DFT results

Formula & Space group & System & Theory & Remark & Result \\
\hline
Sc4ZrN5 & Immm & (010) surface & BEEF-vdW, on RPBE's structures & - & O adsorption energy (BEEF-vdW) -0.22 eV \\
B1 Pd6 Y2(10-11) surface & #166 & slab: large & BEEF-vdW, on RPBE's structures & - & O adsorption energy (BEEF-vdW) 0.01 eV \\
MgPt4Sn7 & P-43m & (111) surface, slab: large & BEEF-vdW, on RPBE's structures & - & O adsorption energy (BEEF-vdW) 0.40 eV; CO adsorption energy (BEEF-vdW) -0.58 eV; BEEF-vdW adsorption energy of O relative to that of CO 0.98 eV \\
La2 Pb1 Sb2 Te3(0 0 1) surface & #129 & slab: large & BEEF-vdW, on RPBE's structures & - & O adsorption energy (BEEF-vdW) 0.45 eV \\
Ag8 Al7 Mg1 O16(2 4 -1) surface & #12 & - & BEEF-vdW, on RPBE's structures & - & O adsorption energy (BEEF-vdW) 3.11 eV; OOH adsorption energy (BEEF-vdW) 4.04 eV; BEEF-vdW adsorption energy of O relative to that of OOH -0.93 eV \\
Ir3 Nb1(0001) surface & #194 & slab: large & BEEF-vdW, on RPBE's structures & - & O adsorption energy (BEEF-vdW) -0.45 eV; CO adsorption energy (BEEF-vdW) -2.05 eV; BEEF-vdW adsorption energy of O relative to that of CO 1.60 eV \\
Cu3 Hg2 Pd2(0 1 0) surface & #65 & - & BEEF-vdW, on RPBE's structures & relaxed again to a volume 8% larger than its try's & O adsorption energy (BEEF-vdW) 2.35 eV; OOH adsorption energy (BEEF-vdW) 3.81 eV; BEEF-vdW adsorption energy of O relative to that of OOH -1.46 eV \\
C3 Hf2 Hg2 Zr2(0001) surface & #164 & - & BEEF-vdW, on RPBE's structures & - & O adsorption energy (BEEF-vdW) 1.56 eV \\